Computed values

ωB97X-D3(BJ) run on gaseous AlHF⁺, singlet, cation of: fluorohydridoaluminium finished: zero-point energy E_ZP = 0.241 eV
ωB97X-D3(BJ) run on gaseous Fe(CO)3(PH3)⁺, doublet, cation of: tricarbonyl(phosphine)iron (remark: a ground state's spin is unsure) finished: zero-point energy E_ZP = 1.452 eV
ωB97X-D3(BJ) run on gaseous NH2I⁻, doublet, in loosely held pieces, anion of: iodoamine finished: zero-point energy E_ZP = 0.557 eV
ωB97X-D3(BJ) run on gaseous SiI2, name: diiodosilylene finished: zero-point energy E_ZP = 0.052 eV
ωB97X-D3(BJ) run on gaseous SiH2(NiPr2)⁻, singlet, anion of: (diisopropylamido)dihydridosilicon finished: zero-point energy E_ZP = 5.702 eV
ωB97X-D3(BJ) run on gaseous CuH(vtms)⁻, doublet, anion of: hydrido(vinyltrimethylsilane)copper finished: zero-point energy E_ZP = 4.281 eV
ωB97X-D3(BJ) run on gaseous AlH2(OEt)⁺, doublet, cation of: ethoxodihydridoaluminium finished: zero-point energy E_ZP = 2.176 eV
ωB97X-D3(BJ) run on gaseous HfI4⁻, doublet, anion of: hafnium tetraiodide finished: zero-point energy E_ZP = 0.059 eV, lowest harmonic wavenumber ν̃_min = 23 cm^-1, maximum harmonic wavenumber ν̃_max = 201 cm^-1